Simulation summary

clean tungsten (110) surface, reaction MoCl5 → MoCl5* (between the inhibitors) at a full inhibitor layer of 1-octanethiol (bound by OctSH → C8H17S* + ½ H2; 6.1 per nm²), less one molecule per cell,, 1.48 nm² of surface per supercell by r²SCAN+rVV10 (remark: not checked against measurements; the adsorbed precursor is ionized, so this holds only at about one per cell; the inhibitors move aside, over an unknown barrier; the top may be a constrained point on the way into the layer) → activation barrier (from the adsorbed state) 0.41 eV
TiN(111), with a full layer of O in the places of the next N, and H on one O in three, carrying the product of O-H* + CoCp(CO)2 → O-Co(CO)2* + CpH, reaction Co(CO)2* + H2 → Co(CO)(H2)* + CO, 0.93 nm² of surface per supercell by rev-vdW-DF2//r²SCAN+rVV10 (remark: not checked against measurements; includes a rearrangement of the surface; the precursor's own reaction is doubtful) → activation barrier (from the adsorbed state) 1.07 eV